When SrSnO3 (strontium stannate) (space group C222_1, orthorhombic) is calculated with r2SCAN, the nearest neighbours (Sn–O) is 2.04 Å and the nearest neighbours (Sr–O) is 2.47 Å.
We ran r2SCAN on francium copper fluoride (FrCuF3) (space group P4/mbm, tetragonal) and found that its energy of formation is -2.3 eV/atom.
When intermetallic ZrIrIn (space group P-62m, hexagonal) is calculated with r2SCAN, the quadrupole coupling size (In) is 188 MHz and the highest NQR line (In) is 31.1 MHz.
We ran r2SCAN on intermetallic TiWCrMn (space group F-43m, cubic) and found that its plasma frequency is 5.02 eV, its rms Fermi velocity is 4.74 ×10⁵ m/s, its resistivity times mean free path is 10.4 ×10⁻¹⁶ Ω m² and its spin polarisation of current is -68 %.